RPBE-D3//r²SCAN+rVV10 run on SiH2(NEt2)2 adsorbed on bare Si0.5Ge0.5(100), with buckled dimers (p(2×2)), coverage 0.41 × 10¹⁴ cm⁻², molecular state (remark: the same calculation in r2SCAN+rVV10 missed its lab check; one random arrangement of the alloy) finished: binding energy to the surface (negative if bound) = -1.28 eV
optB88-vdW//rev-vdW-DF2 run on Ru(C2H5)Cp(CO)2 adsorbed on Ru(0001) precovered with 7.5 O per nm², 1.59 nm² cell (remark: the same calculation in rev-vdW-DF2 missed its lab check on clean surfaces; an adsorbed state may be short-lived) finished: ΔE_ads (negative for stable adsorption) = -1.68 eV, adsorption energy penalty vs. the clean surface (positive = weaker binding) = 0.97 eV
vdW-DF2 run on P(OMe)3 adsorbed on bare Cu(111), coverage 1.14 × 10¹⁴ cm⁻², molecular state (remark: the same calculation in r2SCAN+rVV10 missed its lab check) finished: binding energy to the surface (negative if bound) = -0.80 eV
optB88-vdW//rev-vdW-DF2 run on PF3-precovered Rh(111) (3.0 PF3 per nm²) with adsorbed CH3CH(CH3)OH, simulation cell of 1.01 nm² in the surface plane (remark: the same calculation in rev-vdW-DF2 missed its lab check on clean surfaces) finished: ΔE_ads (negative for stable adsorption) = -1.14 eV, adsorption energy penalty vs. the clean surface (positive = weaker binding) = -0.24 eV
ωB97M-V//r²SCAN+rVV10 run on MoF6 adsorbed on amorphous InGaZnO4 with 6.9 OH per nm², coverage 0.86 per nm², intact (remark: not checked against measurements; one small patch, and a learned potential made the glass; the surface is metastable, as it has a lower form; at best metastable, as a reacted form is lower in r2SCAN+rVV10; a bond of the surface opens) finished: binding energy to the surface (negative if bound) = -2.29 eV
optB88-vdW run on B2H6 adsorbed on bare C54-TiSi2(001), coverage 0.64 per nm², intact (remark: not checked against measurements; the thin slab distorts; the surface is metastable, as it has a lower form; at best metastable, as a reacted form is lower in r2SCAN+rVV10) finished: binding energy to the surface (negative if bound) = -0.67 eV
RPBE-D3//r²SCAN+rVV10 run on CH2 adsorbed on the hydroxylated anatase TiO2 (001) surface (4.7 terminal OH nm⁻²), coverage 0.78 × 10¹⁴ cm⁻², molecular state (remark: not checked against measurements; the real surface's reconstruction is left out; at best metastable, as a reacted form is lower in r2SCAN+rVV10) finished: binding energy to the surface (negative if bound) = -2.41 eV
r²SCAN+rVV10//rev-vdW-DF2 run on tmeda adsorbed on Ni-terminated δ-Ni2Si(100) (axes b < a < c), tmeda: tetramethylethylenediamine (remark: the same calculation in rev-vdW-DF2 missed its lab check) finished: ΔE_ads (negative for stable adsorption) = -2.81 eV, formation energy relative to CH4(g), NH3(g) and H2(g) = 3.67 eV
r²SCAN+rVV10//rev-vdW-DF2 run on Al(CH3CH(CH3)O)Cl2(ads) on Al3Ti(110) with outermost Al layer (remark: the same calculation in rev-vdW-DF2 missed its lab check) finished: ΔE_ads (negative for stable adsorption) = -2.82 eV, formation energy E_f with respect to solid aluminum and gaseous CH4, H2O, HCl and H2 = -3.35 eV
r²SCAN+rVV10 run on Pt(MeCp)Me3 adsorbed on bare Co(0001), coverage 1.19 × 10¹⁴ cm⁻², molecular state (remark: this method missed its lab check; at best metastable, as a reacted form is lower in r2SCAN+rVV10) finished: binding energy to the surface (negative if bound) = -1.14 eV
optB88-vdW//rev-vdW-DF2 run on CH2CHNCH2 adsorbed on Si-terminated NiSi2(111) (remark: the same calculation in rev-vdW-DF2 missed its lab check) finished: ΔE_ads (negative for stable adsorption) = -1.96 eV, formation energy relative to CH4(g), NH3(g) and H2(g) = 2.96 eV
RPBE//rev-vdW-DF2 run on ZrCl4 adsorbed on Si-terminated ZrSi2(021) (axes c < a < b) (remark: the same calculation in rev-vdW-DF2 missed its lab check) finished: ΔE_ads (negative for stable adsorption) = 0.02 eV, ΔE_f (vs. Zr(s), HCl(g), H2(g)) = -5.48 eV
vdW-DF2 run on ZrCl4 on the 0.25 ML fcc-O (2×2) precovered Ir(111) surface, coverage 0.98 × 10¹⁴ cm⁻², molecular state (remark: not checked against measurements) finished: binding energy to the surface (negative if bound) = -1.32 eV
r²SCAN+rVV10 run on SiMe3(NMe2) adsorbed on α-cristobalite SiO2(101) with 4.9 single silanols per nm², coverage 0.61 × 10¹⁴ cm⁻², molecular state (remark: this method missed its lab check) finished: binding energy to the surface (negative if bound) = -1.02 eV
rev-vdW-DF2 run on SiH2Cl2* on Si-terminated HfSi(210) (cell axes b < c < a) (remark: this method missed its lab check) finished: ΔE_ads (negative for stable adsorption) = -1.74 eV, formation energy relative to HCl(g), SiH4(g) and H2(g) = -3.33 eV
rev-vdW-DF2//r²SCAN+rVV10 run on EtOH adsorbed on fluorinated wurtzite ZnO(10-10), with 11.9 F per nm², coverage 0.75 per nm², intact (remark: not checked against measurements; the surface is metastable, as it has a lower form) finished: binding energy to the surface (negative if bound) = -0.93 eV